Simulation summary

1. Ca₂Rh₃AuSn₄ (P4̄m2): r²SCAN reflectance (450 nm) 45 %, reflectance (550 nm) 55 %, reflectance (633 nm) 58 %, reflectance (650 nm) 60 %